ScMgPd4Ga2 (R-3m) by DFT (r2SCAN) -> NN Mg–Pd separation 2.68 angstrom, NN Pd–Ga separation 2.68 angstrom, NN Sc–Pd separation 2.71 angstrom
RhCuSi (P4/nmm) by DFT (r2SCAN) -> NN Rh–Si separation 2.32 angstrom, NN Cu–Si separation 2.43 angstrom
PdTlCs2F6 (Fm-3m, #225) by DFT (r2SCAN) -> NN Pd–F separation 2.05 angstrom, NN Tl–F separation 2.57 angstrom, NN Cs–F separation 3.28 angstrom
Na2RbSbBr6 (R3, #146) by r2SCAN+rVV10 -> NN Sb–Br separation 2.77 angstrom, NN Na–Br separation 2.88 angstrom, NN Rb–Br separation 3.31 angstrom
BaSrCu3CmO7 (Pmm2) by r2SCAN+U -> NN Cu–O separation 1.84 angstrom, minimum Cm–O interatomic distance 2.40 angstrom, NN Sr–O separation 2.72 angstrom, NN Ba–O separation 2.73 angstrom
Pd2Au5Zn5 (C2/m) by DFT (r2SCAN) -> NN Pd–Zn separation 2.55 angstrom, NN Au–Zn separation 2.62 angstrom
Fr2MnTe2S6 (P-3c1) by r2SCAN+rVV10 -> NN Te–S separation 2.36 angstrom, NN Mn–S separation 2.59 angstrom, NN Fr–S separation 3.57 angstrom
RbPaV2O8 (P-3m1) by DFT (r2SCAN) -> NN V–O separation 1.61 angstrom, NN Pa–O separation 2.16 angstrom, NN Rb–O separation 3.11 angstrom
PtIr5 (P4/mmm, #123) by DFT (r2SCAN) -> shortest Ir–Ir distance 2.68 angstrom, shortest Pt–Pt distance 2.73 angstrom
MgEuSi2O6 (C2/c, #15) by DFT (r2SCAN) -> NN Si–O separation 1.59 angstrom, NN Mg–O separation 2.07 angstrom, NN Eu–O separation 2.50 angstrom
D022 VNi3 (I4/mmm) by DFT (r2SCAN) -> shortest Ni–Ni distance 2.47 angstrom, NN V–Ni separation 2.47 angstrom
AlTi2Si3 (Amm2, #38) by DFT (r2SCAN) -> shortest Si–Si distance 2.44 angstrom, NN Al–Si separation 2.55 angstrom, NN Ti–Si separation 2.59 angstrom
VCr4TlS8 (Cm, #8) by DFT (r2SCAN) -> NN Cr–S separation 2.35 angstrom, NN V–S separation 2.36 angstrom, NN Tl–S separation 3.27 angstrom
ZnScY2 (P4mm, #99) by DFT (r2SCAN) -> NN Sc–Zn separation 2.88 angstrom, NN Y–Zn separation 3.12 angstrom, NN Y–Sc separation 3.39 angstrom
SrAgTe2S4 (I-42m) by DFT (r2SCAN) -> NN Ag–S separation 2.57 angstrom, NN Te–S separation 2.63 angstrom, NN Sr–S separation 3.13 angstrom
AgCs6Cl5 (C2/m, #12) by r2SCAN+rVV10 -> NN Cs–Cl separation 3.39 angstrom, NN Cs–Ag separation 3.61 angstrom
Nb6GdCsCl18 (R3, #146) by r2SCAN+rVV10 -> NN Nb–Cl separation 2.45 angstrom, NN Gd–Cl separation 2.66 angstrom, NN Cs–Cl separation 3.52 angstrom
Rb2TlNpBr6 (P21/c) by r2SCAN+U -> NN Np–Br separation 2.90 angstrom, NN Tl–Br separation 3.27 angstrom, NN Rb–Br separation 3.44 angstrom
Sc3AuAl3Si2 (P-62m) by DFT (r2SCAN) -> NN Al–Si separation 2.56 angstrom, NN Au–Al separation 2.62 angstrom, NN Sc–Au separation 2.81 angstrom
CaIrB2O6 (R-3, #148) by DFT (r2SCAN) -> NN B–O separation 1.38 angstrom, NN Ir–O separation 2.01 angstrom, NN Ca–O separation 2.35 angstrom
AlSr4Sb4 (P4_2/nmc, #137) by r2SCAN+rVV10 -> NN Al–Sb separation 2.68 angstrom, NN Sr–Al separation 3.28 angstrom
In2NbHf5 (I4/mmm, #139) by DFT (r2SCAN) -> shortest Hf–Hf distance 3.09 angstrom, NN Hf–Nb separation 3.09 angstrom, shortest In–In distance 3.09 angstrom
LaCuZn (P-62m) by DFT (r2SCAN) -> NN Cu–Zn separation 2.62 angstrom, NN La–Cu separation 3.00 angstrom
Rh2RuNi (P4/mmm, #123) by DFT (r2SCAN) -> NN Ni–Rh separation 2.60 angstrom, NN Ru–Rh separation 2.65 angstrom